ZnTe (F-43m, no. 216), CTB on (111), ortho-twin, one boundary per 36 Å / HSE06 on r2SCAN geometries (remark: not checked against measurements; a shift away from the gap comes only from the repetition) / calculated band gap narrowing -0.002 eV / valence band edge relative to the perfect crystal's 0.004 eV / conduction band edge relative to the perfect crystal's 0.006 eV